DFT results

According to rev-vdW-DF2, BiFeO3 [P4mm] has a CBM effective mass of 1.70 m_0.